{"formula": "BeCd2Hg2Se5", "sg": "I-4m2", "xc": "GGA-PBEsol", "shear modulus (VRH average) [GPa]": 17.76, "Young's modulus (Voigt–Reuss–Hill average) [GPa]": 48.17, "single-crystal elastic constant C11 [GPa]": 80.28, "single-crystal elastic constant C12 [GPa]": 33.96, "single-crystal elastic constant C13 [GPa]": 49.80, "single-crystal elastic constant C33 [GPa]": 76.37}
{"formula": "CaZn2GaAl", "sg": "Imm2", "xc": "MACE-MPA-0 (machine-learned potential)", "shear modulus (VRH average) [GPa]": 30.93, "Young's modulus (Voigt–Reuss–Hill average) [GPa]": 77.84, "Poisson's ratio ν_H in the Hill approximation": 0.259, "v_L (polycrystal) [km s⁻¹]": 4.552, "aggregate shear-wave velocity V_S [km s⁻¹]": 2.597, "Debye temperature (elastic) [K]": 319.9}
{"formula": "Ti2Pd2InGa", "sg": "P-6m2", "xc": "PET-OMAD-S (machine-learned potential)", "shear modulus (VRH average) [GPa]": 46.21, "Young's modulus (Voigt–Reuss–Hill average) [GPa]": 124.8, "single-crystal elastic constant C11 [GPa]": 241.0, "single-crystal elastic constant C12 [GPa]": 129.9, "single-crystal elastic constant C13 [GPa]": 73.45, "single-crystal elastic constant C33 [GPa]": 226.7}
{"formula": "Sc2PC", "sg": "R-3m", "xc": "MACE-MPA-0 (machine-learned potential)", "shear modulus (VRH average) [GPa]": 67.47, "Young's modulus (Voigt–Reuss–Hill average) [GPa]": 172.6, "single-crystal elastic constant C11 [GPa]": 185.9, "single-crystal elastic constant C12 [GPa]": 75.42, "single-crystal elastic constant C13 [GPa]": 109.7, "single-crystal elastic constant C33 [GPa]": 233.7}